Computed values

Crystal	Case	Theory	Remark	Most stable defect charge state at the valence-band edge of 4H-SiC [e]	Defect charge state with the Fermi level at the conduction band edge of 4H-SiC [e]
C vacancy near the interface of SiO2 on the polar faces of 4H-SiC (model 3)	SiO2 on silicon-face (0001) 4H-SiC, site in the SiC 1.2 Å away from interface 1, with 4 nearest-neighbour Si	TASK	one site in one model; shallow levels aren't counted; the defect moves or rebonds away from this site	2	-2